Within HSE06 on r2SCAN geometries, an O atom (bonded to 1 In, 1 Ga and 1 Zn; 2.47 Å from the defect) at interstitial H (charge -1; as H on metal; nearest metals Zn at 1.7 Å, In at 2.0 Å, Ga at 2.4 Å, Zn at 3.0 Å and Ga at 3.1 Å) in amorphous InGaZnO4 (cooled at 3 K/ps) (remark: such values missed their lab check; a learned potential made the glass; usually not the lowest form at this charge) is found to have a C_Q(¹⁷O) of 5.55 MHz.